compound; symmetry; method; calculated bandgap energy [eV]
NbVMoSi2; Cmmm; HISS; 0.0